Ba2CoRuO6 (space group C2/m) was studied in r²SCAN+U, where its electron effective mass me* along the b direction equals 15 m0.

Within r2SCAN, tetragonal Au4Ba2CaGa3 (space group P-4m2, #115) is found to have an interband ε2 at 0.5 eV of 69, an interband ε2 at 0.75 eV of 58, an interband ε2 at 1 eV of 31, an interband ε2 at 1.25 eV of 25, an interband ε2 at 1.5 eV of 22 and an interband ε2 at 2 eV of 16.